First-principles data

[As(H2SiO4)(OH)2]⁻ in aqueous solution, trigonal pyramidal, singlet, ligand bound by 1 O, protonated at O ×2; ligand, in any protonation state: silicate by ωB97M-V/SMD//B3LYP-D4 with no outer waters -> intrinsic atomic orbital partial charge on arsenic 1.35 e, IAO-derived net charge of bound H2SiO4 -1.34 e, average IAO charge per hydroxide ligand -0.51 e, IAO charge on the most positive H 0.412 e